DFT results

perovskite SrTiO3 with 4 Bi for Sr and 4 Sc for Ti in 8 formula units, one quasi-random cell, stress-free, space group Cc, pseudocubic axes a ≤ b ≤ c, single domain at 0 K and fixed strain; GGA-PBEsol (remark: the same calculation in r2SCAN+rVV10 missed its lab check; the cell is polar, so this may be a frozen ferroelectric's response; omits the quantum motion that keeps real SrTiO3 non-polar); mean static relative permittivity 44.3; static dielectric constant ε0 in the a direction 53.2; zero-frequency dielectric constant for E ∥ b 39.8; static permittivity εc 39.8
(Y, W)-codoped t-HfO2 (P42/nmc) with dopants on 12.5% and 6.25% of cation sites, respectively, cell and ions relaxed to zero stress, single Hf26Y4W2O64 SQS cell; r²SCAN (remark: the same calculation in r2SCAN+rVV10 missed its lab check; the tetragonal cell is distorted, and is tetragonal only on average); mean static k value at fixed strain 30.4; lowest eigenvalue of the clamped static dielectric tensor 23.5; intermediate principal static dielectric constant at constant strain 33.7; largest principal static relative permittivity ε^S 34.1
(Y, W)-codoped t-HfO2 (P42/nmc) with dopants on 6.25% and 3.12% of cation sites, respectively, cell and ions relaxed to zero stress, single Hf29Y2WO64 SQS cell; DFT-LDA (remark: the same calculation in r2SCAN+rVV10 missed its lab check; the tetragonal cell is distorted, and is tetragonal only on average; functionals disagree widely); mean static k value at fixed strain 29.2; lowest eigenvalue of the clamped static dielectric tensor 27.2; intermediate principal static dielectric constant at constant strain 28.5; largest principal static relative permittivity ε^S 31.9
(Mg, W) co-doped SrZrO3 perovskite (1 Mg and 1 W on Zr sites per 8 f.u.), lowest-energy configuration found, zero stress, SG P-1, pseudocubic a ≤ b ≤ c, single-domain, 0 K, strain held fixed; GGA-PBEsol (remark: the same calculation in r2SCAN+rVV10 missed its lab check; its force constants are noisier than usual); mean static relative permittivity 46.7; static dielectric constant ε0 in the a direction 50.7; zero-frequency dielectric constant for E ∥ b 51.6; static permittivity εc 37.8
monoclinic (P21/c) HfO2 with La on 12.5% of the cation sites and F on 6.25% of the anion sites, stress-free, one quasi-random Hf28La4O60F4 cell; DFT-LDA; mean static k value at fixed strain 18.4; lowest eigenvalue of the clamped static dielectric tensor 16.4; intermediate principal static dielectric constant at constant strain 18.2; largest principal static relative permittivity ε^S 20.6
Pca2₁ ZrO2 with Sr on 6.25% and W on 6.25% of the cation sites, cell and ions relaxed to zero stress, single Zr28Sr2W2O64 SQS cell; GGA-PBEsol; mean static k value at fixed strain 29.4; static relative permittivity εr along the long axis a at constant strain 24.2; clamped static relative permittivity along b 32.5; static dielectric constant parallel to the polarization axis c at constant strain 31.5
P21/c Hf0.25Zr0.75O2 with 6.25% of the cations replaced by Sr, charge-balanced by O vacancies at 3.12% site concentration, cell and ions relaxed to zero stress, single Zr23Hf7Sr2O62 SQS cell; DFT-LDA; mean static k value at fixed strain 18.9; lowest eigenvalue of the clamped static dielectric tensor 15.7; intermediate principal static dielectric constant at constant strain 20.0; largest principal static relative permittivity ε^S 21.1
Ruddlesden-Popper Sr5Ti4O13 with 1 K for Sr and 1 Ta for Ti in 2 formula units, lowest arrangement found, stress-free, space group C2, the ideal Ruddlesden-Popper cell's axes a ≤ b, single domain at 0 K and fixed strain; r2SCAN+rVV10 with PBEsol's Born charges and ε∞ (remark: this method missed its lab check; the cell is polar, so this may be a frozen ferroelectric's response); mean static relative permittivity 118; static dielectric constant ε0 in the a direction 160; zero-frequency dielectric constant for E ∥ b 164; static permittivity εc 28.8